First-principles data

Ru(C2H5)Cl(CO)3 on Al-terminated RuAl(100)
functional: rev-vdW-DF2
remark: this method missed its lab check; some starts fell apart, so it may be short-lived
formation energy (against Ru(s), CH4(g), H2O(g), HCl(g) and H2(g)): 4.29 eV

CH3CNHCH2(ads) on Ir(111)
functional: RPBE//rev-vdW-DF2
remark: the same calculation in rev-vdW-DF2 missed its lab check
formation energy (against CH4(g), NH3(g) and H2(g)): 3.17 eV

RuO3(OH)(ads) on Ru(10-15)
functional: optB88-vdW//rev-vdW-DF2
remark: the same calculation in rev-vdW-DF2 missed its lab check
formation energy (against Ru(s), H2O(g) and H2(g)): -0.97 eV

fluorine interstitial (F_i) in a-InGaZnO4 quenched at a rate of 3 K/ps, fluoride site at q = -1, F–Zn bond lengths 2.06 and 2.08 Å, Fermi level at the CBM, referenced to ½F2
functional: DD-PBE0
remark: a learned potential made the glass; not checked against measurements; one site in one model
formation energy (charge -1): -3.28 eV

peroxide defect (q = +2) formed by hole self-trapping in amorphous Ga-Zn oxide with Ga:Zn = 5:1, on atoms within a few Å of an O site at the top of the valence band, originally bonded to Ga at 1.86 Å, Zn at 1.96 Å, Zn at 1.97 Å, Ga at 2.14 Å, Fermi level at the conduction band minimum, against the perfect film
functional: DFT (r2SCAN)
remark: a learned potential made the glass; not checked against measurements, and a related check on crystals missed; one site in one model; the holes would rather be in the valence band
formation energy (charge +2): 4.42 eV

N adatom on Rh(111) precovered with 5.0 CH3C per nm², simulation cell of 1.01 nm² in the surface plane
functional: optB88-vdW//rev-vdW-DF2
remark: the same calculation in rev-vdW-DF2 missed its lab check on clean surfaces
formation energy (against NH3(g) and H2(g)): 0.54 eV
change in adsorption energy from the clean surface (positive if weaker): 0.17 eV

NbCl2 on Si-terminated NbSi2(10-12)
functional: r²SCAN+rVV10//rev-vdW-DF2
remark: the same calculation in rev-vdW-DF2 missed its lab check; the surface itself rearranges
formation energy (against Nb(s), HCl(g) and H2(g)): -3.44 eV

N occupying the oxygen site in amorphous 1:2:1 In-Ga-Zn oxide, host O site (original neighbors: Ga 1.84 Å, Zn 1.92 Å, In 2.10 Å), Fermi level: CBM, references: 1/2 N2, 1/2 O2
functional: DD-PBE0
remark: a learned potential made the glass; not checked against measurements, and a related check on crystals missed; a single hole may be bound too weakly; one site in one model
formation energy (charge 0): 4.45 eV

oxygen interstitial (O_i) in a-In-Ga-Zn-O with In:Ga:Zn = 10:1:1, where, in charge state 0, a peroxide bond joins an O with 2.18 and 2.26 Å bonds to In and an O with 2.16 and 2.22 Å bonds to In, EF at the conduction band bottom, referenced to half the energy of O2
functional: hybrid DFT (HSE06)
remark: a learned potential made the glass; not checked against measurements, and a related check on crystals missed; one site in one model
formation energy (charge 0): 1.09 eV
formation energy (charge -2): 0.11 eV

NH2(ads) on NH-precovered Mo(110) with a NH areal density of 7.1 × 10^14 cm⁻², simulation cell of 1.12 nm² in the surface plane
functional: r²SCAN+rVV10//rev-vdW-DF2
remark: the same calculation in rev-vdW-DF2 missed its lab check on clean surfaces; the layer has a lower arrangement that the search missed; the search may have missed a lower arrangement of the layer
formation energy (against NH3(g) and H2(g)): -1.07 eV
change in adsorption energy from the clean surface (positive if weaker): 0.23 eV

Ni(CH3N(CH2)CH2CH2N(CH3)CH3) adsorbed on Ni/Si-terminated NiSi(111)
functional: rev-vdW-DF2
remark: this method missed its lab check
formation energy (against Ni(s), CH4(g), NH3(g) and H2(g)): 3.35 eV

an interstitial N2 molecule in amorphous In-Zn oxide (In:Zn = 1:5), at a site beside a void where it rests at charge 0 as an N2 molecule, with N bonded to Zn at 2.46 Å, and N bonded to Zn at 2.18 Å, Fermi level at the conduction band minimum, against N2 gas
functional: hybrid DFT (HSE06)
remark: a learned potential made the glass; not checked against measurements; without dispersion; one site in one model; includes a lasting rearrangement of the glass
formation energy (charge 0): 1.94 eV